First-principles data

Task: estimate the r²SCAN+rVV10 result for AlPdCaSr (space group R3m, no. 160).
Answer: field gradient Vzz (Al) 2.80 ×10²¹ V/m², field gradient's asymmetry (Al) 0.00, quadrupole coupling size (Al) 9.93 MHz and highest NQR line (Al) 2.98 MHz

Task: estimate the r²SCAN+rVV10 result for C5H6BrClN4 (space group C2/c).
Answer: energy of formation -0.1 eV/atom

Q: What does r²SCAN+rVV10 give for K2SbBr5 (space group C2)?
A: The hole mass (along b) is 0.88 m_e, the hole mass (along c) is 1.2 m_e and the hole mass (normal to the bc plane) is 48 m_e.

Task: estimate the DFT-r2SCAN result for Au5Ni2La4 (space group P2/m, no. 10).
Answer: resistivity times mean free path along worst axis 22.1 ×10⁻¹⁶ Ω m²

Task: estimate the DFT-r2SCAN result for ScNi2Al (space group Fm-3m) (remark: metallic, and in good metals electrons carry most of the heat).
Answer: electronic thermal conductivity by Wiedemann Franz at 300 K 55 W/(m K), bulk over shear modulus 2.17, longitudinal sound speed 6.35 km/s, transverse sound speed 3.39 km/s, mean sound speed 3.79 km/s, Debye temperature 473 K and minimum lattice thermal conductivity 1.3 W/(m K)

Q: What does r²SCAN+rVV10 give for TlK3Br6 (space group P2_1/c, no. 14)?
A: The mean Bader basin volume (K) is 22.0 Å³, the mean Bader basin volume (Tl) is 19.4 Å³ and the mean Bader basin volume (Br) is 42.4 Å³.

Task: estimate the DFT-r2SCAN result for Re2Yb5O12 (space group C2/m, no. 12).
Answer: magnetisation 0.19 T and spin polarisation at Fermi level -93 %

Q: What does DFT-r2SCAN give for SnPd2La2 (space group P4/mbm, no. 127)?
A: The electrons per atom (filled shells, La 5d) is 2.1, the band centre from the Fermi level (filled shells, La 5d) is -2.44 eV, the electrons per atom (filled shells, La 4f) is 0.2, the band centre from the Fermi level (filled shells, La 4f) is -2.01 eV, the electrons per atom (filled shells, Pd 4d) is 9.2 and the band centre from the Fermi level (filled shells, Pd 4d) is -3.34 eV.

Task: estimate the DFT-r2SCAN result for PaKCsF6 (space group P-31c, no. 163).
Answer: energy of formation -3.7 eV/atom

Task: estimate the DFT-r2SCAN result for Al11AgO17 (space group Cmcm, no. 63).
Answer: electrons per atom (filled shells, Ag 4d) 10, band centre from the valence band top (filled shells, Ag 4d) -0.97 eV, electrons per atom (filled shells, Al 3p) 0.7, band centre from the valence band top (filled shells, Al 3p) -4.17 eV, electrons per atom (filled shells, O 2p) 5.2 and band centre from the valence band top (filled shells, O 2p) -3.07 eV

Task: estimate the r²SCAN+rVV10 result for C22H36N6NiO2S4 (space group P-1, no. 2).
Answer: electrons per atom (filled shells, N 2p) 3.1, band centre from the valence band top (filled shells, N 2p) -5.97 eV, electrons per atom (filled shells, H 1s) 0.6, band centre from the valence band top (filled shells, H 1s) -6.32 eV, electrons per atom (filled shells, Ni 3d) 8.7 and band centre from the valence band top (filled shells, Ni 3d) -1.54 eV

Task: estimate the DFT-r2SCAN result for KB6 (space group Pm-3m, no. 221).
Answer: states at the Fermi level per eV per atom of its element (B 2p) 0.19